optB86b-vdW gives V6O13 in C2/m a spin moment of V of 0.70 μB and a spin moment of O of 0.11 μB.

SCAN predicts that MoPt2-type Pt2V in Immm has a spin moment of V of 0.98 μB.